DFT results

compound  case  theory  remark  result
CO* → C* + O* on CO-precovered Ir(111) (7.8 CO/nm²)  in-plane cell area 1.03 nm²  harmonic transition-state theory on rev-vdW-DF2  this method missed its lab check on clean surfaces' barriers; the layer rearranges into a higher form than its reference, and a lower one may exist  log₁₀ of the forward rate constant kf (s⁻¹) at 200 °C -22.2; log₁₀ of the forward rate constant kf (s⁻¹) at 300 °C -16.2; log₁₀ of the forward rate constant kf (s⁻¹) at 400 °C -11.9; log₁₀(k_−1/s⁻¹), reverse step, per site with θ = 1 for each reacting adsorbate, T = 300 °C -3.2; log10(sr) at 300 °C, with sr the reactive sticking coefficient without blocking by the layer -18.4
the reaction SiHCH3* → SiCH3* + H* on Sc/Si-terminated ScSi(010) (axes c < a < b)  -  harmonic transition-state theory on optB88-vdW//rev-vdW-DF2  the same calculation in rev-vdW-DF2 missed its lab check on barriers  log₁₀ of the forward rate constant kf (s⁻¹) at 200 °C 8.4; log₁₀ of the forward rate constant kf (s⁻¹) at 300 °C 9.2; log₁₀ of the forward rate constant kf (s⁻¹) at 400 °C 9.7; log₁₀(k_−1/s⁻¹), reverse step, per site with θ = 1 for each reacting adsorbate, T = 300 °C 7.6
the reaction Co(CH2CHCH2)(CO)2* → Co(CO)2* + CH2CHCH2* on Co/Si-terminated CoSi2(110)  -  harmonic transition-state theory on rev-vdW-DF2  this method missed its lab check on barriers; the barrier may be too low, as DFT didn't follow the whole path  log₁₀ of the forward rate constant kf (s⁻¹) at 200 °C 6.3; log₁₀ of the forward rate constant kf (s⁻¹) at 300 °C 7.6; log₁₀ of the forward rate constant kf (s⁻¹) at 400 °C 8.5; log₁₀(k_−1/s⁻¹), reverse step, per site with θ = 1 for each reacting adsorbate, T = 300 °C 5.0
decomposition of surface-bound CH2NH to surface-bound CH2 and NH on aluminum-terminated NiAl(100)  -  harmonic transition-state theory on rev-vdW-DF2  this method missed its lab check on barriers  log₁₀ of the forward rate constant kf (s⁻¹) at 200 °C -0.3; log₁₀ of the forward rate constant kf (s⁻¹) at 300 °C 2.2; log₁₀ of the forward rate constant kf (s⁻¹) at 400 °C 4.0; log₁₀(k_−1/s⁻¹), reverse step, per site with θ = 1 for each reacting adsorbate, T = 300 °C -2.4; base-10 logarithm of the reactive sticking coefficient at 300 °C 0.0
reaction MoH2Cp2* → MoHCp2* + H* on Mo(110) precovered with 4.6 H per nm²  in-plane cell area 1.75 nm²  harmonic transition-state theory on rev-vdW-DF2  this method missed its lab check on clean surfaces' barriers; an adsorbate's ring lies on the surface, and has nearly left its metal; may be too fast, as any rise to the separated fragments isn't counted  log₁₀ of the forward rate constant kf (s⁻¹) at 200 °C 12.2; log₁₀ of the forward rate constant kf (s⁻¹) at 300 °C 12.4; log₁₀ of the forward rate constant kf (s⁻¹) at 400 °C 12.5
reaction Al(N(CH3)2)(C2H5)2* → Al(N(CH3)2)(C2H5)* + C2H5* on Al-terminated D023-ZrAl3(110)  -  harmonic transition-state theory on optB88-vdW//rev-vdW-DF2  the same calculation in rev-vdW-DF2 missed its lab check on barriers  log₁₀ of the forward rate constant kf (s⁻¹) at 200 °C 11.5; log₁₀ of the forward rate constant kf (s⁻¹) at 300 °C 11.9; log₁₀ of the forward rate constant kf (s⁻¹) at 400 °C 12.1; log₁₀(k_−1/s⁻¹), reverse step, per site with θ = 1 for each reacting adsorbate, T = 300 °C 8.8; base-10 logarithm of the reactive sticking coefficient at 300 °C 0.0
SiH3CH3(ads) → CH3(ads) + SiH3(ads) on Si-terminated WSi2(112) (tetragonal phase) precovered with 4.0×10¹⁴ N(CH3)2 per cm²  in-plane cell area 1.24 nm²  harmonic transition-state theory on rev-vdW-DF2  this method missed its lab check on clean surfaces' barriers; the barrier may be too low, as DFT didn't follow the whole path  log₁₀ of the forward rate constant kf (s⁻¹) at 200 °C -5.6; log₁₀ of the forward rate constant kf (s⁻¹) at 300 °C -2.3; log₁₀ of the forward rate constant kf (s⁻¹) at 400 °C 0.0; log₁₀(k_−1/s⁻¹), reverse step, per site with θ = 1 for each reacting adsorbate, T = 300 °C -4.5; log10(sr) at 300 °C, with sr the reactive sticking coefficient without blocking by the layer -15.1
reaction SiBr* + H* → HBr* + Si* on Mo/Si-terminated tetragonal MoSi2(110)  -  harmonic transition-state theory on rev-vdW-DF2  this method missed its lab check on barriers; the path's real top is probably higher; only an estimate, as no saddle converged  log10 of the forward rate constant in s⁻¹ at 200 °C, per site at unit coverages -0.6; log10 of the forward rate constant in s⁻¹ at 300 °C, per site at unit coverages 1.7; log10 of the forward rate constant in s⁻¹ at 400 °C, per site at unit coverages 3.3; log₁₀(k_−1/s⁻¹), reverse step, per site with θ = 1 for each reacting adsorbate, T = 300 °C 9.0
BH3(a) → BH2(a) + H(a) on the Rh(111) surface with a preadsorbed fluorine density of 11.9 atoms/nm²  in-plane cell area 1.01 nm²  harmonic transition-state theory on rev-vdW-DF2  this method missed its lab check on clean surfaces' barriers  log₁₀ of the forward rate constant kf (s⁻¹) at 200 °C 10.1; log₁₀ of the forward rate constant kf (s⁻¹) at 300 °C 10.7; log₁₀ of the forward rate constant kf (s⁻¹) at 400 °C 11.1; log₁₀(k_−1/s⁻¹), reverse step, per site with θ = 1 for each reacting adsorbate, T = 300 °C 11.9
dissociation of adsorbed cyclo[C(CH3)(SiH)CHCHCHCH] into adsorbed MeCp and adsorbed SiH on Si-terminated ZrSi2(021), with axes c < a < b  -  harmonic transition-state theory on r²SCAN+rVV10//rev-vdW-DF2  the same calculation in rev-vdW-DF2 missed its lab check on barriers  log₁₀ of the forward rate constant kf (s⁻¹) at 200 °C 10.1; log₁₀ of the forward rate constant kf (s⁻¹) at 300 °C 10.8; log₁₀ of the forward rate constant kf (s⁻¹) at 400 °C 11.4; log₁₀(k_−1/s⁻¹), reverse step, per site with θ = 1 for each reacting adsorbate, T = 300 °C 3.0
reaction Rh(CH2CHCH2)(CO)2* → Rh(CH2CCH2)(CO)2* + H* on Si-terminated MnP-type RhSi(011) (axes b < a < c) precovered with 3.8 N(CH3)2 per nm²  in-plane cell area 1.58 nm²  harmonic transition-state theory on r²SCAN+rVV10//rev-vdW-DF2  the same calculation in rev-vdW-DF2 missed its lab check on clean surfaces' barriers; the barrier may be too low, as DFT didn't follow the whole path; may be too fast, as any rise to the separated fragments isn't counted  log₁₀ of the forward rate constant kf (s⁻¹) at 200 °C -5.2; log₁₀ of the forward rate constant kf (s⁻¹) at 300 °C -1.9; log₁₀ of the forward rate constant kf (s⁻¹) at 400 °C 0.5; log10(sr) at 300 °C, with sr the reactive sticking coefficient without blocking by the layer -0.5
CH3CHCH2N(CH3)CH3(ads) → CH3N(CH3)CH2CHCH2(ads) + H(ads) on NiSi(010) (Ni/Si termination, b < a < c)  -  harmonic transition-state theory on RPBE//rev-vdW-DF2  -  log₁₀ of the forward rate constant kf (s⁻¹) at 200 °C -2.8; log₁₀ of the forward rate constant kf (s⁻¹) at 300 °C -0.1; log₁₀ of the forward rate constant kf (s⁻¹) at 400 °C 1.9; log₁₀(k_−1/s⁻¹), reverse step, per site with θ = 1 for each reacting adsorbate, T = 300 °C -2.0